DFT results

Compound; Case; Method; Nearest-neighbour C_ads–Ir_surf distance [Å]; d_C–C of the adsorbed species [Å]; Intramolecular C–F bond length of the adsorbed species [Å]
CCF3 adsorbed on O-precovered Ir(111) with 5.8 O atoms per nm²; 1.03 nm² cell; rev-vdW-DF2; 2.01; 1.51; 1.35